First-principles data

| Crystal | Space group | Case | Functional | Remark | Result |
|---|---|---|---|---|---|
| cubic TiC | - | Si$_{C}$ center | PBEsol | not checked against measurements | ΔE^f (hydrostatic, ΔV/V$_{0}$ = -1.5%) 268 meV; ΔE^f (hydrostatic, ΔV/V$_{0}$ = +1.5%) -262 meV; change in defect formation energy at -2% biaxial strain in the (001) plane 586 meV; change in defect formation energy at +2% biaxial strain in the (001) plane -514 meV; strain-induced shift in formation energy, uniaxial stress along [100], ε = -1% 117 meV; strain-induced shift in formation energy, uniaxial stress along [100], ε = +1% -108 meV |
| gaseous MoO(OSiH3)Cl3 | - | - | ωB97X-D3(BJ) | - | electric dipole magnitude 2.91 D |
| phosphorus-doped oxide (PSG) with 1 P per 8 Si (Si$_{32}$P$_{4}$O$_{74}$ cell) | - | reaction P=O + H2O → P(OH)-OH of one molecule with one P=O bond, at one 1.45 Å P=O bond of the attacked PO4 unit, selected for low transition-state energy, the doubly bonded O bound to 1 P | r2SCAN on r2SCAN+rVV10 geometries | not checked against measurements; the glass is a bond-switching model | E(pre-reaction complex) − E(empty glass) − E(free molecule) -0.37 eV |
| a-InGaZnO$_{4}$, surface OH number density = 6.9 per nm² | - | etch step *In + *OH + HF(g) + NH3(g) → *In-F + H2O(g) + NH3(g) (HF turning OH into H2O, with NH3 as the proton's relay, with its F going to In), surface unit cell of 1.16 nm² | RPBE//r2SCAN+rVV10 | not checked against measurements; a barrierless path may exist; a better way to the gas may need less; a higher saddle may lie on the way; one patch of a glass that a learned potential made; other bonds change too; the saddle covers only a later part of the step; the surface is metastable, as it has a lower form | overall activation barrier including product desorption (maximum energy increase from any state to a subsequent one) 0.69 eV |
| gas-phase dissociation Hhfac⁻ → CF3C(O)CHC(CF2)OH + F⁻ | - | parent molecule: hexafluoroacetylacetone (enol) | ωB97M-V//ωB97X-D3(BJ) | not checked against measurements | 0 K dissociation energy 3.14 eV |
| metathesis reaction Ga(CH$_{3}$)$_{3}$(g) + SiH$_{3}$N(CH$_{3}$)$_{2}$(g) → Ga(N(CH$_{3}$)$_{2}$)(CH$_{3}$)$_{2}$(g) + SiH$_{3}$CH$_{3}$(g) | - | - | ωB97M-V//ωB97X-D3(BJ) | - | κ$_{Eck}$ at 100 °C for the highest-lying TS 1.1; κ$_{Eck}$ at 200 °C for the highest-lying TS 1; κ$_{Eck}$ at 300 °C for the highest-lying TS 1; κ$_{Eck}$ at 400 °C for the highest-lying TS 1 |
| m-HfO$_{2}$ | - | Nb$_{Hf}$ center, charge -1, spin 1, about C1 symmetry, nucleus: Nb with 7 O at 2.11 to 2.28 Å, part of the defect and with the most spin | PBEsol on HSE06 geometries | - | net spin within the atom's Voronoi cell 1.310 electrons |
| AlN | - | V$_{N}$–Li$_{Al}$ center, lowest-energy structure taken separately for each charge | DD-r2SCAN | not checked against measurements | lowest principal value of the force dipole tensor at defect charge q = +1, Fermi level at the top of the valence band (positive when it dilates the crystal) 8.5 eV; P$_{2}$ (principal elastic dipole components ordered P$_{1}$ ≤ P$_{2}$ ≤ P$_{3}$, positive = expansive), q = +1, E$_{F}$ = E$_{VBM}$ 10.5 eV; P$_{1}$ in the +1 charge state for E$_{F}$ = E$_{v}$ (elastic dipole principal values ordered P$_{1}$ ≥ P$_{2}$ ≥ P$_{3}$, positive for dilatation of the crystal) 13.4 eV |
| rhodium incorporated at one Si lattice site 2.5 Å beneath the Si-terminated (112) surface of MoSi$_{2}$ (tetragonal) | - | - | rev-vdW-DF2 | - | Δz of Rh from the topmost clean-surface atoms (positive outward) -2.22 Å; Rh displacement from the ideal lattice site 0.32 Å; shortest Rh–Si distance 2.42 Å; shortest Rh–Mo distance 2.57 Å; atoms-in-molecules (AIM) charge of rhodium -0.76 e; largest host-lattice atomic displacement u$_{max}$ 0.33 Å |
| non-crystalline TiO$_{2}$ with 4.1 surface OH groups per square nanometer | - | MoO2Cl2 adsorbed on a full inhibitor layer of 3-hexyne (bound by hexyne + H* → C6H11*; 2.7 per nm²), less one molecule per cell,, surface cell area 1.46 nm², p = 10 Pa | transition-state theory on optB88-vdW//r2SCAN+rVV10 | not checked against measurements; one patch of a glass that a learned potential made; with estimated vibrations | log10 of the fractional coverage of physisorbed or chemisorbed intact molecules in equilibrium with the gas at 400 °C, not counting reactions -6.1 |
| reaction Ni(CH3N(CH3)CH2C(CH3)O)(dmap)* → Ni(dmap)* + CH3N(CH3)CH2C(CH3)O* on Ni/Si-terminated NiSi(111) | - | dmap: 1-dimethylamino-2-propoxide | r2SCAN+rVV10//rev-vdW-DF2 | this method puts whole depositions too far uphill | reaction energy with each species adsorbed separately -2.09 eV |
| gas-phase dissociative ionization e⁻ + ZrCp(NH2)3 → Zr(NH2)3 + Cp⁺ + 2 e⁻ | - | - | ωB97M-V//ωB97X-D3(BJ) | not checked against measurements | reaction threshold energy from thermochemistry at 0 K 12.46 eV |
| InP | - | Sb$_{P}$ center, 1 × 10²⁰ neutral defects per cubic centimeter | r2SCAN + T-matrix and Boltzmann transport | this method missed its lab check | mean phonon-defect scattering rate τ⁻¹ at a frequency of 0.5 THz 0.042 ns⁻¹; mean phonon-defect scattering rate τ⁻¹ at a frequency of 1 THz 1.5 ns⁻¹; mean phonon-defect scattering rate τ⁻¹ at a frequency of 1.5 THz 64 ns⁻¹; mean phonon-defect scattering rate τ⁻¹ at a frequency of 2 THz 39 ns⁻¹; mean phonon-defect scattering rate τ⁻¹ at a frequency of 3 THz 25 ns⁻¹ |
| gas-phase reaction LaCp2H → LaCp2 + H | - | - | a collision-limit estimate on CCSD(T)//PBE0-D3(BJ) | not checked against measurements; a large T1 diagnostic | upper limit of log10 k∞ (k∞ in s⁻¹) at 200 °C -17.1; upper limit of log10 k∞ (k∞ in s⁻¹) at 300 °C -11.4; upper limit of log10 k∞ (k∞ in s⁻¹) at 400 °C -7.4 |
| gas-phase DI channel e⁻ + SiFCl → 2e⁻ + SiF⁺ + Cl | - | - | CCSD(T)//ωB97X-D3(BJ) | not checked against measurements | reaction threshold energy from thermochemistry at 0 K 11.97 eV |
| MoH(NH3)Cp2 adsorbed on Mo/N-terminated β-Mo2N(001) | - | - | rev-vdW-DF2 | - | shortest Mo–N bond length between adsorbate and surface 2.03 Å; nearest-neighbour distance from adsorbate Mo to surface Mo 2.59 Å; shortest C–Mo bond length between adsorbate and surface 2.18 Å; shortest H–Mo bond length between adsorbate and surface 1.87 Å; C–H bond length in the adsorbate 1.16 Å; d$_{max}$(C-C) within the adsorbate 1.52 Å |
| Mo(110) (clean surface) | - | reaction [C6H5N]H* + SiH3(NiPr2) → [C6H5N]SiH3* + HNiPr2 (SiH3(NiPr2) = (diisopropylamino)silane) at a full inhibitor layer of aniline (bound by aniline → C6H6N* + ½ H2; 2.6 per nm²), surface cell area 1.54 nm², p = 10 Pa | transition-state theory on rev-vdW-DF2//r2SCAN+rVV10 | not checked against measurements; an unconfirmed saddle; with estimated vibrations | log10(k/s⁻¹) from the adsorbed state at 250 °C -4.6 |
| GaN | - | migration of the K interstitial, path: the lowest for long-range travel within one plane, charge +1 | PBEsol | not checked against measurements | lowest principal value of the migration dipole tensor, P$_{saddle}$ − ⟨P$_{ground}$⟩ with the ground state averaged over its orientations (positive when it dilates the lattice) -7.1 eV; ΔP$_{2}$ (ΔP$_{1}$ ≤ ΔP$_{2}$ ≤ ΔP$_{3}$), principal values of the saddle-point elastic dipole minus the orientation-averaged ground-state dipole, positive = expansive 2.7 eV; largest eigenvalue of ΔP$_{ij}$ = P$_{ij}$(saddle) − ⟨P$_{ij}$(ground state)⟩ averaged over orientations (positive for lattice expansion) 4.0 eV |
| the gas-phase ion-pair formation e⁻ + GaOF → GaF⁺ + O⁻ + e⁻ | - | - | r2SCAN-D4//ωB97X-D3(BJ) | not checked against measurements | reaction threshold energy from thermochemistry at 0 K 11.99 eV |
| adsorbed Ta[N(CH$_{3}$)$_{2}$]3 on the aluminum-terminated (110) surface of Al$_{3}$Ta | - | - | rev-vdW-DF2 | - | shortest Ta–Al bond length between adsorbate and surface 2.69 Å; nearest-neighbour distance from adsorbate Ta to surface Ta 2.88 Å; shortest N–Al bond length between adsorbate and surface 2.01 Å; d$_{max}$(Ta-N) within the adsorbate 2.25 Å; d$_{max}$(C-N) within the adsorbate 1.48 Å |
| As_S point defect in suspended monolayer GaS | - | - | rev-vdW-DF2 | such values missed their lab check | (+/0) CTL above the VBM -0.09 eV; donor ionization energy (+/0) 2.52 eV; Fermi-level position of the +1/0 charge-state transition, with the vacuum level as zero -6.54 eV; acceptor ionization energy (0/-) 0.90 eV; (0/-) CTL below the CBM 1.53 eV; Fermi-level position of the 0/-1 charge-state transition, with the vacuum level as zero -5.55 eV |
| HfO$_{2}$:Sc (Pca2₁, 18.8% cation-site substitution, 4.69% of O sites vacant for charge balance) | - | fully relaxed at zero stress, one Hf$_{26}$Sc$_{6}$O$_{61}$ special quasirandom structure, uniform switching path that exchanges the polar and spacer layers | r²SCAN | the same calculation in r2SCAN+rVV10 missed its lab check; the polar phase is strongly distorted; a more distorted form of the stress-free polar phase is lower; real films switch at far lower fields | theoretical intrinsic coercivity from the steepest slope of the polarization-reversal path, forward 7.0 MV/cm; backward intrinsic coercive field (maximum-slope estimate from the switching path) 2.0 MV/cm |
| tetragonal P42/nmc Hf$_{0.5}$Zr$_{0.5}$O$_{2}$ with Al and Ta substituting 12.5% and 12.5% of the cations, respectively | - | zero stress, one Hf$_{12}$Zr$_{12}$Al$_{4}$Ta$_{4}$O$_{64}$ special quasirandom structure (SQS) | HSE06 | the same calculation in r2SCAN+rVV10 missed its lab check; the tetragonal cell is distorted, and is tetragonal only on average | average clamped static dielectric constant 23.5; lowest principal low-frequency permittivity at constant strain, electronic plus ionic 16.4; intermediate principal value of the clamped static dielectric tensor 22.9; largest eigenvalue of the static dielectric tensor at fixed strain 31.3 |
| wurtzite-structured AlN(0001) thin film with zirconium (0001) top and bottom electrodes shorted together | - | 8 cation planes thick, hcp Zr strained to fit the film, single domain | PBEsol with a finer k-mesh on r2SCAN+rVV10 geometries | the same calculation in r2SCAN+rVV10 missed its lab check; an electrode reconstructed; an interface reacted; includes any change in the interface's bonding | n-type Schottky barrier for P away from the electrode relative to P toward it -0.43 eV |
| dehydrated amorphous SiO$_{2}$ surface exposing strained silicon atoms and bearing 1.4 free OH groups per square nanometer | - | F atom (in FXe; bonded to Xe; accepting an H bond from O) of reacted XeF2 (split into FXe (on O) and F (on Si)), coverage 0.69 × 10¹⁴ cm⁻² | r2SCAN+rVV10 | one small patch, and a learned potential made the glass; the surface is metastable, as it has a lower form; other products may be lower | bonded F–Xe distance 2.05 Å; hydrogen-bond distance to the H of the donor O–H group 1.78 Å; height above the topmost non-hydrogen atom of the adsorbate-free surface 1.7 Å |
| a-In–Ga–Zn–O with cation ratio In:Ga:Zn = 1:1:4 | - | O atom (bonded to 4 Zn; 3.17 Å from the defect) at an O vacancy holding two H (charge 0; as two H on metals; the missing O was bonded to 1 Ga and 2 Zn; nearest metals Zn at 1.8 Å, Zn at 1.9 Å, Ga at 2.4 Å, Zn at 3.3 Å and Ga at 3.3 Å) | HSE06 on r2SCAN geometries | such values missed their lab check; a learned potential made the glass | ¹⁷O NMR quadrupolar coupling parameter C_Q 1.62 MHz |
| Al-substituted wurtzite ZnO (cation-site fraction 12.5%) with compensating cation vacancies (cation-site fraction 6.25%) | - | zero stress, one Zn$_{39}$Al$_{6}$O$_{48}$ special quasirandom structure (SQS) | PBEsol | not checked against measurements | static k value perpendicular to the c-axis at fixed strain 9.16; static dielectric constant along c at fixed strain 10.76 |
| amorphous oxide of In and Ga in the atomic ratio 3:1 | - | In atom (bonded to 5 O at 2.06 to 2.21 Å), defect-free, melt-quenched sample 2 | HSE06 on r2SCAN geometries | such values missed their lab check, which had only other elements; a learned potential made the glass | ¹¹⁵In quadrupolar coupling constant C_Q 373 MHz |
| SiGe | F$\bar{4}$3m | Ge PKA, PKA coordinated by 4 Si, 144-atom supercell, 0 K, recoil direction [-0.2 -1 -0.57], 29° from the direction to a bonded neighbor, impact parameter 1.2 Å with the Si atom 2.1 Å ahead, single trajectory, PKA energy 22.6 eV | PBEsol on r2SCAN geometries | not checked against measurements | E$_{stored}$ (relaxed defect configuration) 5.49 eV |
| formation of H$_{2}$O and SiH(SiH$_{3}$)$_{2}$(OGeH$_{3}$) from H$_{2}$O$_{2}$ and SiH(GeH$_{3}$)(SiH$_{3}$)$_{2}$ in aqueous solution | - | non-ionized species at 1 mol·L⁻¹ in pure water, solvent not modeled explicitly | LC-ωPBE-D3(BJ)/SMD//B3LYP-D4 | checked against only a few measurements | reaction free energy at 25 °C -397.6 kJ/mol |
| H-capped Si(111) with H bonded 1:1 to the top-layer Si atoms | - | surface Si atom (bonded to 2 Si, and to 2 O of the adsorbate; 0.7 Å above the adsorbate-free surface's top heavy atom) beside reacted H2O2 (split into 2 × OH (on Si)), coverage 0.87 × 10¹⁴ cm⁻² | r2SCAN ΔSCF on r2SCAN+rVV10 geometries | other products may be lower | Si 2p3/2 binding energy (referenced to the vacuum level of the adsorbate-free surface, calibrated to one measured line) 105.53 eV; Si 2p3/2 chemical shift referenced to the substrate's own Si 2p3/2 line 1.54 eV; ΔBE_initial(Si 2p3/2) vs. substrate peak 0.82 eV; final-state term of ΔE$_{B}$(Si 2p3/2) relative to the substrate peak 0.72 eV |
| [TiO(C$_{4}$H$_{2}$O$_{4}$)(H$_{2}$O)$_{3}$] in aqueous solution | - | octahedral, singlet, ligand bound by 2 carboxyl O; ligand, in any protonation state: maleate | B3LYP-D4/C-PCM with 12 explicit outer waters | - | ⟨r(Ti–O_carboxyl)⟩ 1.978 Å; mean bond length ⟨Ti–O$_{oxo}$⟩ 1.641 Å; average Ti–O$_{w}$ bond distance 2.253 Å; number of H-bonds donated to outer-shell waters 6; number of hydrogen bonds donated to the solute by outer-shell water molecules 6 |